- tetragonal Sr3Mg2 (P4/mbm): r2SCAN+SOC density of states within about 0.4 eV of the Fermi energy 1.008 states/eV per atom
- tetragonal TaVSi2As2 (P4mm), tungsten atom occupying a vanadium lattice site, substituted fraction x = 1/4: HISS density of states within about 0.4 eV of the Fermi energy 0.161 states/eV per atom
- orthorhombic Ti2AgAl3 (Amm2), neutral silver-on-aluminum antisite (site 2 of 3), 36-atom simulation cell: DFT-PBEsol density of states within about 0.4 eV of the Fermi energy 0.661 states/eV per atom, spin polarization near E_F -1.39 %, total magnetic moment per cell 1.961 Bohr magnetons, largest atomic spin magnetic moment 0.284 Bohr magnetons
- tetragonal PtNi5Sn2 (I4/mmm): DFT-r2SCAN density of states within about 0.4 eV of the Fermi energy 0.684 states/eV per atom
- tetragonal Ag9ZnIn2 (P4/mmm), neutral indium-on-silver antisite (site 3 of 4), 24-atom simulation cell: BLYP density of states within about 0.4 eV of the Fermi energy 0.274 states/eV per atom
- monoclinic Pt2Cu3Al4 (P2/m), neutral vacant platinum site (site 2 of 2), 36-atom simulation cell: DFT (LDA) density of states within about 0.4 eV of the Fermi energy 0.361 states/eV per atom
- tetragonal Mg8Ag6AlGa (I4/mmm): r2SCAN+rVV10 density of states within about 0.4 eV of the Fermi energy 0.280 states/eV per atom
- Ni6Zn2C (Fm-3m), neutral Ni-on-Zn antisite, 36-atom cell: DFT-r2SCAN density of states within about 0.4 eV of the Fermi energy 0.571 states/eV per atom, spin polarization near E_F -20.29 %, total magnetic moment per cell 1.86 Bohr magnetons, largest atomic spin magnetic moment 0.990 Bohr magnetons
- orthorhombic CaLaPdCu (Amm2), yttrium atom occupying a lanthanum lattice site, substituted fraction x = 1/6: BEEF-vdW density of states within about 0.4 eV of the Fermi energy 0.694 states/eV per atom
- monoclinic Mg5La2Y (C2/m), zirconium atom occupying an yttrium lattice site, substituted fraction x = 1/4: SCAN+rVV10 density of states within about 0.4 eV of the Fermi energy 0.773 states/eV per atom
- tetragonal CrPt6Ni (P4/mmm), neutral vacant platinum site (next to 4 Ni and 8 Pt), 32-atom simulation cell: DFT-PBEsol (remark: doubtful) density of states within about 0.4 eV of the Fermi energy 1.340 states/eV per atom, spin polarization near E_F 31.56 %, largest atomic spin magnetic moment 2.444 Bohr magnetons
- cubic ZrNbW4 (F-43m), tantalum atom occupying a zirconium lattice site, substituted fraction x = 1/4: MS1 density of states within about 0.4 eV of the Fermi energy 0.695 states/eV per atom